crystal; symmetry; theory; result; observed
AuInYZn; F4̄3m, no. 216; r²SCAN; N(E_F) with SOC 0.28 per eV per atom; -
Hf₂PS₂; R3̄m, no. 166; r²SCAN+rVV10; "wavelength at the reflectance minimum 500 nm; reflectivity at the dip 19 %"; -
HfSc₄Zn₅; P4/mmm, no. 123; r²SCAN; "V_zz(Hf) 6.25 ×10²¹ V/m²; (V_xx − V_yy)/V_zz at the Hf site 0.00; size of the Hf NMR quadrupolar coupling C_Q 509 MHz; highest-frequency Hf NQR line 109 MHz"; -
Mo₄O₁₁Y₄; Pbam, no. 55; r²SCAN+U; "elastic stiffness C44 42.3 GPa; elastic stiffness C55 41.0 GPa; elastic stiffness C66 64.4 GPa"; -
Y2Ni6Ga; C2/m; r²SCAN; ΔH_f -0.38 eV per atom; -
BiGeLa₄Te₂; P2/m, no. 10; r²SCAN+rVV10; "La 5d PDOS at E_F (states/eV/La atom) 0.44; La 4f PDOS at E_F (states/eV/La atom) 0.065; Ge 4s PDOS at E_F (states/eV/Ge atom) 0.001; Ge 4p PDOS at E_F (states/eV/Ge atom) 0.097; Bi 6s PDOS at E_F (states/eV/Bi atom) 0.001; Bi 6p PDOS at E_F (states/eV/Bi atom) 0.071"; -
La2Ni4Sb3P; P-4m2; r²SCAN; worst-axis ρ_0λ 43.7 ×10⁻¹⁶ Ω m²; -
Ca₃O₆Pu; R3̄, no. 148; r²SCAN+U; "average volume of calcium atoms by Bader partitioning 12.3 Å³; average volume of plutonium atoms by Bader partitioning 14.0 Å³; average volume of oxygen atoms by Bader partitioning 16.6 Å³"; -
ScPt9Sb2; P4/mmm; r²SCAN; "NN Pt–Pt separation 2.82 angstrom; nearest-neighbour Sc–Pt distance 2.82 angstrom; nearest-neighbour Pt–Sb distance 2.83 angstrom"; -
BaO₈PtV₂; P3̄, no. 147; r²SCAN; splitting of the top two valence bands 0.03 eV; -
Cu₅GaZn₄; P4/mmm, no. 123; r²SCAN; worst-axis ρ_0λ 10.1 ×10⁻¹⁶ Ω m²; -
CaB₃O₄(OH)₃·H₂O; P2₁, no. 4; r²SCAN; "distance to the convex hull 1 meV per atom; cohesion energy 5.31 eV per atom; volumetric mass density 2.46 g/cm3"; CaB3O4(OH)3(H2O) (colemanite, P21/c): density 2.419 g/cm³ (298 K)